Simulation summary

Ru(CO)5 on the (0001) surface of ruthenium precovered with 5.0 oxygen atoms per nm², 1.59 nm² cell / r²SCAN+rVV10//rev-vdW-DF2 (remark: the same calculation in rev-vdW-DF2 missed its lab check on clean surfaces; a ligand is bound by another atom than usual; an adsorbed state may be short-lived; it may split as it lands) / change in adsorption energy from the clean surface (positive if weaker): 0.94 eV